First-principles data

crystal & symmetry & theory & volume per atom [A^3/atom] \\
\hline
Pd$_{2}$Ba$_{3}$As$_{3}$ & #63 & r2SCAN+rVV10 & 27.1 \\